First-principles data

When a 6-atom Ru cluster on hydroxylated α-Al2O3(0001), with 15.3 bridging OH per nm² (lowest form found, unreacted with the surface) is calculated with HSE06+D3(BJ)//r2SCAN+rVV10 (remark: the same calculation in r2SCAN+rVV10 missed its lab check; rests on an intact structure that is metastable against reacting with the surface; the program warned about an electronic state), the binding energy per atom against isolated adatoms (positive if bound) is 2.15 eV.
We ran r2SCAN+rVV10 on graphene with an adsorbed Ag_5 cluster (lowest form found, unreacted with the surface) (remark: this method missed its lab check; the program warned about an electronic state) and found that its binding energy per atom against isolated adatoms (positive if bound) is 1.30 eV, its energy to detach one atom as an isolated adatom is 1.74 eV, its energy per atom relative to the bulk metal is 1.59 eV, its binding energy per atom against free atoms (positive if bound) is 1.58 eV and its energy to split into adsorbed clusters of 3 and 2 atoms is 1.71 eV.
When Ir_4/β-Mo2N(001) (bare surface) (lowest form found, unreacted with the surface) is calculated with PBEsol (remark: the same calculation in r2SCAN+rVV10 missed its lab check; rests on an intact structure that is metastable against reacting with the surface), the binding energy per atom against isolated adatoms (positive if bound) is 0.15 eV, the energy to detach one atom as an isolated adatom is 0.56 eV, the energy per atom relative to the bulk metal is 1.02 eV, the binding energy per atom against free atoms (positive if bound) is 7.36 eV and the energy to split into adsorbed clusters of 2 and 2 atoms is 1.92 eV.
When a 2-atom Cu cluster on Ru(0001), with a full layer of H in fcc hollows (lowest form found, unreacted with the surface) is calculated with RPBE (remark: the same calculation in r2SCAN+rVV10 missed its lab check; rests on an intact structure that is metastable against reacting with the surface), the binding energy per atom against isolated adatoms (positive if bound) is 0.15 eV, the energy to detach one atom as an isolated adatom is 0.29 eV, the energy per atom relative to the bulk metal is 1.01 eV and the binding energy per atom against free atoms (positive if bound) is 2.03 eV.
When Rh_3 cluster on monolayer MoTe2 (lowest form found, unreacted with the surface) is calculated with PBEsol (remark: the same calculation in r2SCAN+rVV10 missed its lab check; rests on an intact structure that is metastable against reacting with the surface), the binding energy per atom against isolated adatoms (positive if bound) is 0.39 eV, the energy per atom relative to the bulk metal is 2.35 eV and the binding energy per atom against free atoms (positive if bound) is 4.32 eV.
We ran r2SCAN+rVV10 on Mo_2 on ML 1T-HfS2 (lowest form found, unreacted with the surface) (remark: this method missed its lab check; rests on an intact structure that is metastable against reacting with the surface) and found that its binding energy per atom against isolated adatoms (positive if bound) is -0.30 eV, its energy to detach one atom as an isolated adatom is -0.59 eV, its energy per atom relative to the bulk metal is 3.21 eV and its binding energy per atom against free atoms (positive if bound) is 2.78 eV.
When W2 cluster on Ta(110) (lowest form found, unreacted with the surface) is calculated with RPBE (remark: the same calculation in r2SCAN+rVV10 missed its lab check), the binding energy per atom against isolated adatoms (positive if bound) is 0.22 eV, the energy to detach one atom as an isolated adatom is 0.43 eV, the energy per atom relative to the bulk metal is 1.35 eV and the binding energy per atom against free atoms (positive if bound) is 6.30 eV.
We ran r2SCAN+rVV10 on Nb_4 cluster on the clean TiN(100) surface (lowest form found, unreacted with the surface) (remark: this method missed its lab check; a much lower form may have been missed) and found that its binding energy per atom against isolated adatoms (positive if bound) is 2.03 eV, its energy to detach one atom as an isolated adatom is 3.68 eV, its energy per atom relative to the bulk metal is 1.50 eV, its binding energy per atom against free atoms (positive if bound) is 5.26 eV and its energy to split into adsorbed clusters of 2 and 2 atoms is 3.02 eV.
We ran PBEsol on Ta_4 cluster on the clean TaC(100) surface (lowest form found, unreacted with the surface) (remark: the same calculation in r2SCAN+rVV10 missed its lab check) and found that its binding energy per atom against isolated adatoms (positive if bound) is 1.88 eV, its energy per atom relative to the bulk metal is 1.27 eV, its binding energy per atom against free atoms (positive if bound) is 7.66 eV and its energy to split into adsorbed clusters of 2 and 2 atoms is 3.17 eV.
When Rh2 cluster on Cu(100) (lowest form found, unreacted with the surface) is calculated with r2SCAN+rVV10 (remark: this method missed its lab check), the binding energy per atom against isolated adatoms (positive if bound) is 0.35 eV, the energy to detach one atom as an isolated adatom is 0.70 eV, the energy per atom relative to the bulk metal is 1.34 eV and the binding energy per atom against free atoms (positive if bound) is 4.44 eV.
When Ru_6 cluster adsorbed on a freestanding MoS2 monolayer with a top-side S vacancy concentration of 1/16 (lowest form found, unreacted with the surface) is calculated with PBEsol (remark: the same calculation in r2SCAN+rVV10 missed its lab check; each separated part has a vacancy of its own), the binding energy per atom against isolated adatoms (positive if bound) is 0.17 eV, the energy to detach one atom as an isolated adatom is 0.36 eV and the energy to split into adsorbed clusters of 3 and 3 atoms is 1.04 eV.
When Ta_5 on β-Mo2N-structured tetragonal W2N(001), bare surface (lowest form found, unreacted with the surface) is calculated with PBEsol (remark: the same calculation in r2SCAN+rVV10 missed its lab check; rests on an intact structure that is metastable against reacting with the surface; the surface is metastable, as it has a lower form), the binding energy per atom against isolated adatoms (positive if bound) is 0.78 eV, the energy to detach one atom as an isolated adatom is 0.95 eV, the energy per atom relative to the bulk metal is 0.82 eV, the binding energy per atom against free atoms (positive if bound) is 8.11 eV and the energy to split into adsorbed clusters of 3 and 2 atoms is 1.95 eV.